DFT results

monoclinic PdPt2Ni12 [C2/m] was studied in EAM (force field), where its transverse speed of sound in a polycrystal equals 2.423 km/s and its elastic Debye temperature equals 356.5 K.
Within SevenNet-0 (machine-learned potential), monoclinic La8O8TeSSe2 [C2/m] is found to have a transverse speed of sound in a polycrystal of 2.499 km/s and an elastic Debye temperature of 300.1 K.